r²SCAN+rVV10 gives the reaction SiH2Cl2(g) + Cl* → H* + SiHCl3(g) (exchange with a surface group; the two bonds swap partners) at a surface Ge atom on Cl-covered Ge(111) (1.25 nm² cell) a H-Ge distance at the transition state (a bond that the reaction forms) of 1.78 Å, a Si-Cl distance at the transition state (a bond that the reaction forms) of 2.35 Å, a H-Si distance at the transition state (a bond that the reaction breaks) of 1.77 Å, a Ge-Cl distance at the transition state (a bond that the reaction breaks) of 2.47 Å and a lower bound on the transition state's imaginary frequency of 376 cm-1.
r²SCAN+rVV10 gives the reaction BH* → B* + H* (decomposition of an adsorbed fragment; the group's H moves to a surface Ge atom that is three or more bonds from its site) bridging neighbouring atoms of two dimers in one row (Ge and Ge) on otherwise clean Si(001)-2×1, with its top layer of Ge (2.36 nm² cell) (remark: the reference surface relaxed to a lower form; the surface rearranged as it relaxed) a H-Ge distance at the transition state (a bond that the reaction forms) of 1.67 Å, a B-H distance at the transition state (a bond that the reaction breaks) of 2.34 Å and a lower bound on the transition state's imaginary frequency of 620 cm-1.